Formula & Space group & Theory & V/N [Å3/atom] \\
\hline
Pt$_{2}$Sr$_{3}$Sb$_{2}$I & #166 & r2SCAN+rVV10 & 30 \\
Ti$_{4}$Sr$_{3}$Cs$_{2}$O$_{11}$F$_{2}$ & #42 & r2SCAN+rVV10 & 14 \\
TcTi$_{15}$Pb$_{8}$O$_{39}$N & #8 & r2SCANh & 14 \\
TaSnS$_{3}$ & #1 & r2SCAN+rVV10 & 22 \\
Ag2HgGeS4 & Pc & r2SCAN meta-GGA & 23 \\
HgBa$_{2}$Te$_{2}$ & #129 & r2SCAN meta-GGA & 41 \\
Ru$_{5}$Sr$_{6}$O$_{18}$ & #143 & r2SCAN meta-GGA & 13 \\
HfTiV4Mo2O20 & P1 & r2SCAN meta-GGA & 16 \\